- one ruthenium atom on free-standing monolayer 1H-WS₂ with one tungsten vacancy: r2SCAN+rVV10 (remark: this method missed its lab check) binding energy (at its deepest site, against the free atom, positive if bound) 10.43 eV, energy relative to the free atom (at the transition state for passing through) -5.30 eV, energy relative to bulk Ru (at its deepest site) -3.76 eV, energy relative to bulk Ru (at the transition state for passing through) 1.37 eV, energy relative to an adatom on the pristine sheet (at its deepest site) -7.90 eV, energy relative to an adatom on the pristine sheet (at the transition state for passing through) -2.78 eV
- Al in Fm-3m, (210) surface, 16.1 Å slab, relaxed in the 1×1 cell, cut between atomic planes 0.89 Å apart, for the Al atom 1.68 Å below the outermost atom: r2SCAN meta-GGA outward displacement from the bulk site 0.00 Å, lateral displacement from the bulk site 0.01 Å, Bader charge 0.00 e, shortest Al-Al distance 2.762 Å
- a Ge dangling bond (backed by three O) near the interface of GeO2 on Ge(001), 3.7 Å into the amorphous GeO2 from interface 2, total charge 0, reaction: Ge-H + HF → Ge-F + H2: RPBE (remark: one path at one site in one model; not checked against measurements) forward barrier 1.77 eV, reverse barrier 1.90 eV, reaction energy (final less initial state) -0.13 eV
- model ruthenium native oxide, disordered RuO₂ on Ru(0001), OH density 3.8 per nm², reaction SiMe3(NMe2) → C5H14NSi* + H* (by C-H scission; SiMe3(NMe2) = (dimethylamino)trimethylsilane), 1.57 nm² cell: rev-vdW-DF2//r2SCAN+rVV10 (remark: r2SCAN+rVV10 missed its lab check on barriers; includes a change of the surface's moments; includes a rearrangement of the surface; its electronic state is in doubt; one patch of a glass that a learned potential made) activation barrier (from the adsorbed state) 1.15 eV
- the gas-phase dissociative ionization e⁻ + GeFBr → GeBr⁺ + F + 2 e⁻: r2SCAN-D4//ωB97X-D3(BJ) (remark: not checked against measurements) thermochemical threshold energy at 0 K 12.78 eV
- fluorine substituting for oxygen in amorphous gallium zinc oxide with Ga:Zn = 1:5, at an O site originally bonded to Ga at 1.80 Å, Zn at 1.89 Å, Zn at 1.98 Å, Fermi level at the conduction band minimum, against ½F2 and ½O2: DD-PBE0 (remark: a learned potential made the glass; not checked against measurements; one site in one model) formation energy (charge +1) -0.14 eV
- aqueous conversion of [CuBr(H2O)3] (distorted tetrahedral, singlet) to [CuBr(H2O)2] (T-shaped, singlet), balanced by liquid water: ωB97M-V/SMD//B3LYP-D4 with no outer waters (remark: not checked against measurements) standard Gibbs energy change at 25 °C -11.1 kJ/mol
- ZrSiO₄ (amorphous), reaction Si-O + H2O → Si-OH + H-O of one molecule with one Si-O bond, lowest found in a search over such bonds: PBE0-D3(BJ) on r2SCAN+rVV10 geometries (remark: the same calculation in r2SCAN+rVV10 missed its lab check on reaction energies; a learned potential made the glass; the search is unsure in glasses with a metal; the attacked bond doesn't fully break) reaction energy (from the free gas and the empty glass, negative if favourable) -0.82 eV
- ordered Si₀.₅Ge₀.₅ in F-43m, no. 216, Si primary knock-on atom (PKA), bonded to 4 Ge, 144-atom cell at 0 K, kicked about 3° off [111], 3° from pointing at a bonded neighbour, on a line that passes 0.1 Å from the Ge atom 2.4 Å ahead, one trajectory after a recoil of 15.7 eV: r2SCAN molecular dynamics kinetic energy of the struck atom (at 412.87 fs) 0.35 eV, kinetic energy of the struck atom (at 621.26 fs) 0.33 eV, kinetic energy of the struck atom (at 929.3 fs) 0.04 eV
- wurtzite AlN co-doped with Mg (16.7% of cation sites) and V (8.33% of cation sites), stress-free, one quasi-random Al36Mg8V4N48 cell, lowest unconstrained path found for polarization reversal in 48 formula units: r2SCAN+rVV10 volume per cation site (at the transition state) 21.88 Å³, c/a ratio (at the transition state) 1.585, computed band gap (at the transition state) 1.06 eV
- YRh₃ in P6₃/mmc, no. 194, r2SCAN structure: PBEsol + Boltzmann transport with a constant mean free path (remark: the same calculation in r2SCAN missed its lab check) ordinary weak-field Hall coefficient at 295 K (negative if electron-like) (field along a) -1.42 ×10⁻¹⁰ m³/C, ordinary weak-field Hall coefficient at 295 K (negative if electron-like) (field along c) 2.68 ×10⁻¹⁰ m³/C, ordinary weak-field Hall coefficient at 295 K (negative if electron-like) (averaged over directions) -0.053 ×10⁻¹⁰ m³/C
- Si₂N₂O (amorphous), one N2 molecule, at one cell's lowest site, centred 2.38 Å from the nearest atom of the undisturbed glass, closest contact N to O 2.51 Å: r2SCAN+rVV10 (remark: not checked against measurements; a learned potential made the glass; for the intact gas, which may also react with the glass) solution energy (from the free gas, negative if bound) 0.75 eV, zero-point correction to the solution energy 0.06 eV
- OH-terminated amorphous HfO₂ (6.7 OH nm⁻²), reaction C6H13S* → C6H12 + S* + H* at a full inhibitor layer of hexanethiol (bound by HexSH + OH* → C6H13S* + H2O; 4.2 per nm²), 1.19 nm² cell: transition-state theory on rev-vdW-DF2//r2SCAN+rVV10 (remark: r2SCAN+rVV10 missed its lab check on layers' densities and losses; one patch of a glass that a learned potential made; with estimated vibrations) log10 of the rate constant of the forward reaction in s⁻¹ (250 °C) -5.8
- Si(001)/Si₄O₅N₂ interface, Si dangling bond (backed by three Si, a model of the Pb1 centre) near the interface, 1.0 Å into the Si from interface 2, total charge 0, reaction: Si-H → bare Si + H on a nearby anion: r2SCAN + transition-state theory with a kT/h prefactor (remark: one path at one site in one model; the same calculation in HSE06 missed its lab check) log10 of the zero-point-corrected forward rate per second (at 125 °C) -10.9, log10 of the zero-point-corrected forward rate per second (at 400 °C) -0.9
- 4H-silicon carbide, vacancy–F complex (v_Si–F_C), 4H polytype, charge +1, spin 1, on the hexagonal site of Si and the quasi-cubic site of C, about Cs symmetry, nucleus: Si with 4 C at 1.82 to 1.90 Å, 1.82 Å from the atom with the most spin: HSE06 hybrid DFT (remark: the isotropic part lacks core polarization) isotropic ²⁹Si hyperfine coupling a 12.0 MHz, axial ²⁹Si hyperfine coupling b (A∥ = a + 2b) -0.64 MHz
- a-InGaZnO (In:Ga:Zn = 3:2:1), O atom (bonded to 1 In, 1 Ga and 1 Zn; 2.40 Å from the defect) at interstitial H (charge +1; as a hydroxyl; nearest metals Ga at 2.4 Å, Zn at 2.5 Å, Ga at 3.1 Å, In at 3.2 Å and Zn at 3.7 Å): LAK on r2SCAN geometries (remark: such values missed their lab check; a learned potential made the glass) quadrupole coupling C_Q of ¹⁷O 2.88 MHz
- reactant adduct in the vapor-phase ligand-exchange step RhF₆ + BH₃ → RhHF₅ + BH₂F, quartet: r2SCAN-D4//ωB97X-D3(BJ) (remark: not checked against measurements) enthalpy at 298 K relative to the separated reactants -149.8 kJ/mol
- reaction Ir(MeCp)(cod)* → Ir(cyclo[CCH2CH2CHCHCH2CH2CH])(MeCp)* + H* on Ir(111), cod: 1,5-cyclooctadiene: optB88-vdW//rev-vdW-DF2 (remark: the same calculation in rev-vdW-DF2 missed its lab check; no saddle was found on the path) energy of the proposed path's top above the adsorbed reactant 0.55 eV, energy of the proposed path's top relative to the gas-phase reactant -0.82 eV
- methylated amorphous SiO₂ with 2.8 × 10¹⁴ Si-CH₃/cm² and 1.4 × 10¹⁴ OH/cm² (SiOCH model), reaction OH* + MeSH → SMe* + H2O (MeSH = methanethiol), 1.45 nm² cell: rev-vdW-DF2//r2SCAN+rVV10 (remark: r2SCAN+rVV10 missed its lab check on barriers; one patch of a glass that a learned potential made; the slab may have a lower form) activation barrier (from the adsorbed state) 1.57 eV, transition-state energy (relative to the separated reactants) 1.02 eV
- a single Cu adatom on W(110) under 3% of biaxial compression: r2SCAN+rVV10 distance to the nearest W atom (at the easiest hop's saddle) 2.48 Å, height above the clean surface's outermost atom (at the easiest hop's saddle) 2.08 Å, Bader charge (at the easiest hop's saddle) -0.13 e, magnitude of its Hirshfeld spin moment (at the easiest hop's saddle) 0.00 μB
- wurtzite ZnO in P63mc, N on O's site, charge -1, no free-carrier scattering, averaged over directions: HSE06 (partly with r2SCAN force constants) + T-matrix and Boltzmann transport (remark: the same calculation in r2SCAN missed its lab check on dopants that give free carriers; the defect's scattering is probably a little low) threshold defect concentration (lowering the lattice thermal conductivity at 300 K by 10%) 1.9e+20 cm⁻³
- a 4-atom In cluster on Ru(0001), with a full layer of H in fcc hollows, lowest form found, unreacted with the surface: DFT (PBEsol) (remark: the same calculation in r2SCAN+rVV10 missed its lab check) binding energy per atom against isolated adatoms (positive if bound) 0.08 eV, energy to detach one atom as an isolated adatom 0.09 eV, binding energy per atom against free atoms (positive if bound) 2.64 eV, energy to split into adsorbed clusters of 2 and 2 atoms 0.19 eV
- intralayer interstitial Ni_i in unsupported monolayer InSe: HSE06 hybrid DFT (remark: not checked against measurements) binding energy of the free neutral atom to the sheet (positive if bound) 2.44 eV
- gaseous Nb(NtBu)Br⁻, quartet, anion of: bromo(tert-butylimido)niobium: B2GP-PLYP-D3(BJ)//ωB97X-D3(BJ) (remark: the doublet is spin-contaminated, so the true gap may differ much) electronic energy of the doublet relative to the quartet 0.17 eV